Simulation summary

transition-state theory on rev-vdW-DF2//r²SCAN+rVV10 gives HfCl4 adsorbed on a full inhibitor layer of bis(dimethylamino)dimethylsilane (bound by SiMe2(NMe2)2 + H* → SiC4H12N* + C2H7N; 2.0 per nm²), less one molecule per cell, on native oxide of molybdenum, modeled as amorphous MoO3 with 4.1 OH per nm² (1.46 nm² cell) (remark: not checked against measurements; one patch of a glass that a learned potential made; with estimated vibrations) an Arrhenius activation energy E_a,des for desorption of the intact molecule, T = 250 °C of 1.02 eV, a log10 of the molecular desorption rate constant in s⁻¹ at 150 °C of 5.6, a log10 of the molecular desorption rate constant in s⁻¹ at 250 °C of 8.0 and a log10 of the molecular desorption rate constant in s⁻¹ at 350 °C of 9.6.
transition-state theory on rev-vdW-DF2//r²SCAN+rVV10 gives MoCl5 adsorbed on a full inhibitor layer of aniline (bound by aniline → C6H6N* + ½ H2; 4.0 per nm²) on (2×2)-O/Ru(0001) with 1/4 ML of O at hcp sites (1.76 nm² cell) (remark: not checked against measurements; each molecule is taken to wait as the bound ion; the adsorbed precursor is ionized, so this holds only at about one per cell; with estimated vibrations) an Arrhenius activation energy E_a,des for desorption of the intact molecule, T = 400 °C of 1.15 eV, a log10 of the molecular desorption rate constant in s⁻¹ at 250 °C of 5.8, a log10 of the molecular desorption rate constant in s⁻¹ at 400 °C of 8.3 and a log10 of the molecular desorption rate constant in s⁻¹ at 550 °C of 9.8.
transition-state theory on optB88-vdW//r²SCAN+rVV10 predicts that MoCl5 adsorbed on a full inhibitor layer of butylsilane (bound by SiH3(nBu) → SiC4H11* + ½ H2; 4.7 per nm²), less one molecule per cell, on W(110) (clean surface) (1.48 nm² cell) (remark: not checked against measurements; the adsorbed precursor is ionized, so this holds only at about one per cell; the reference layer relaxed to a lower form; with estimated vibrations) has an Arrhenius activation energy E_a,des for desorption of the intact molecule, T = 400 °C of 1.88 eV, a log10 of the molecular desorption rate constant in s⁻¹ at 250 °C of -1.3, a log10 of the molecular desorption rate constant in s⁻¹ at 400 °C of 2.8 and a log10 of the molecular desorption rate constant in s⁻¹ at 550 °C of 5.3.
transition-state theory on optB88-vdW//r²SCAN+rVV10 gives bis(ethylcyclopentadienyl)ruthenium adsorbed on a full inhibitor layer of (dimethylamino)trimethylsilane (bound by SiMe3(NMe2) → SiC3H9* + C2H6N*; 1.1 per nm²) on O-precovered Mo(110) (θ = 0.5 ML, threefold hollows, 2×1 structure) (1.82 nm² cell) (remark: not checked against measurements; with estimated vibrations) an Arrhenius activation energy E_a,des for desorption of the intact molecule, T = 250 °C of 0.98 eV, a log10 of the molecular desorption rate constant in s⁻¹ at 150 °C of 6.5, a log10 of the molecular desorption rate constant in s⁻¹ at 250 °C of 8.8 and a log10 of the molecular desorption rate constant in s⁻¹ at 350 °C of 10.3.